Task: estimate the r2SCAN result for Zr4Rh7Ge6 in Im-3m.
Answer: ħω_p 2.10 eV, rms band velocity at the Fermi level 2.92 ×10⁵ m/s and figure of merit ρ0λ 35.1 ×10⁻¹⁶ Ω m²